Computed values

BeEuCl4 (I41/amd) by r²SCAN -> theoretical least direct gap 2.45 eV